First-principles data

(101) TiIrGe surface in Pnma | DFT (r2SCAN) | surface energy 1.85 J/m2
Sr2LaAu6 in P6/mmm | r²SCAN+rVV10 | work of adhesion to sapphire(0001) by r2SCAN+rVV10 2.20 J/m² | wetting ratio with sapphire(0001) by r2SCAN+rVV10 1.02
4H-SiC covered by a-Ti0.9Al0.1O1.95 | r²SCAN with hybrid band edges (remark: a learned potential made the glass) | hole barrier 1.98 eV
PdCu3 (110) grown on GaP (110) | r²SCAN+rVV10 (remark: this method failed a lab check: work of separation) | work of separation 2.23 J/m²
Na on GaP(110) | r²SCAN with HSE06 band edges (remark: this method failed a lab check: a barrier's change between two contacts on one III–V crystal; this method failed a lab check: a barrier's change between two nitrides or other such compounds on Si or Ge) | electron barrier 1.03 eV | hole barrier 1.21 eV; vs lab value: Na on GaP: Schottky barrier for holes 1.1 eV ((110) face, laterally homogeneous, image-force corrected, I/V)
Y2C (0001) grown on hexagonal MoS2 (0001) | r²SCAN+rVV10 (remark: this method failed a lab check: work of separation) | work of separation 1.74 J/m²
ThTe (110) grown on ZnP2 (001) | r²SCAN+rVV10 (remark: this method failed a lab check: work of separation) | work of separation 1.08 J/m²
Ti3InN (110)/WS2 (0001) | r²SCAN+rVV10 with HSE06 band edges (remark: this method failed a lab check: a barrier's change between two metals on one substrate) | electron barrier 0.581 eV | hole barrier 0.923 eV
Ir (110) grown on Si (111), lattice match 4 | r²SCAN+rVV10 | shortest distance across 2.32 Å | interface dipole 0.443 eV
SrNiF6 (10-10) grown on BaHCl (001) | r²SCAN+rVV10 | work of separation 0.382 J/m² | shortest distance across 2.65 Å | interface dipole 1.70 eV
Ca2SnO4 (010)/CeO2 (111) | r²SCAN+rVV10 with HSE06 band edges | valence offset (film less substrate) 0.203 eV | conduction offset (film less substrate) 1.20 eV
Si2CN4 (100) grown on MgF2 (100) | r²SCAN+rVV10 | work of separation 1.28 J/m² | shortest distance across 1.63 Å | interface dipole -0.231 eV
CaO (100) grown on CaSe (100) | r²SCAN+rVV10 | work of separation 0.467 J/m² | shortest distance across 2.41 Å | interface dipole -0.859 eV
Ca (111) grown on Nb3Se4 (10-10) | r²SCAN+rVV10 | work of separation 1.65 J/m² | shortest distance across 2.76 Å | contact potential -1.96 eV
P-3m1 CaO2H2(0001) on P-3m1 SrMg2Bi2(0001) | r²SCAN+rVV10 | work of separation 0.573 J/m² | shortest distance across 2.11 Å | interface dipole -2.59 eV
HgCdTe2 (100) [zincblende (110)]/Ge (110), lattice match 2 | r²SCAN+rVV10 with HSE06 band edges | valence offset (film less substrate) -0.692 eV | conduction offset (film less substrate) -0.930 eV
Cu (111) deposited on rhombohedral perovskite-structured LaAlO3 (10−14) | r²SCAN+rVV10 | spacing 2.00 Å
hexagonal CuAlO2 (10-10) grown on WSe2 (0001) | r²SCAN+rVV10 | work of separation 0.394 J/m² | shortest distance across 3.10 Å | interface dipole -0.0190 eV
Pnma Cr3C(010) on I4/mmm Ba4As2O(101), fit 2 | r²SCAN+rVV10 with HSE06 band edges (remark: this method failed a lab check: a barrier's change between two metals on one substrate) | electron barrier -0.139 eV | hole barrier 1.27 eV
Na (111) grown on VH2 (111) | r²SCAN+rVV10 | work of separation 0.824 J/m² | shortest distance across 2.24 Å | contact potential -1.86 eV
WTeS/PtSe2 vdW heterojunction | HSE06 with r²SCAN's spin-orbit shift | calculated lower sheet's gap 1.74 eV | calculated upper sheet's gap 1.65 eV
NiAs (10-11) grown on perovskite CaSnO3 (010) | r²SCAN+rVV10 | shortest distance across 1.89 Å | interface dipole 0.224 eV
Im-3m Na(110) on P-3m1 Mg3Sb2(10-11) | r²SCAN+rVV10 (remark: this method failed a lab check: work of separation) | work of separation 0.563 J/m²
Zr2InN (0001)/BaS3 (001) | r²SCAN+rVV10 with HSE06 band edges (remark: this method failed a lab check: a barrier's change between two metals on one substrate) | electron barrier 0.309 eV | hole barrier 2.14 eV
Bi2Se3 (0001) grown on LiI (100), lattice match 2 | r²SCAN+rVV10 | work of separation 0.197 J/m² | shortest distance across 3.63 Å | interface dipole 0.129 eV
Sc7Si2Te2 in Imm2 | DFT (r2SCAN) | bulk modulus 77 GPa
junction between Mg0.25Zn0.75Se and MgS (substrate: GaAs(001)) | HSE06 with spin–orbit coupling | electron barrier from the first layer into the second 0.518 eV | hole barrier from the first layer into the second 1.47 eV | calculated first layer's gap 2.54 eV | calculated second layer's gap 4.53 eV
Imma NiFe2O4(010) [spinel (110)] on Pm-3m BaSnO3(110), fit 2 | r²SCAN+rVV10 with HSE06 band edges | valence offset (film less substrate) 1.41 eV | conduction offset (film less substrate) 1.33 eV
TiAlN2 (001) [rock salt (100)] grown on Sr2NI (0001) | r²SCAN+rVV10 | shortest distance across 3.02 Å | interface dipole -2.05 eV
Ni3RuSi2 in Pmc21 | DFT (r2SCAN) | bulk modulus 234 GPa
Ti3AlN (100) grown on YPO4 (110), lattice match 2 | r²SCAN+rVV10 (remark: this method failed a lab check: work of separation) | work of separation 1.09 J/m²
Fd-3m YRh2(111) on P63/mmc BN(0001) | r²SCAN+rVV10 (remark: this method failed a lab check: work of separation) | work of separation 0.970 J/m²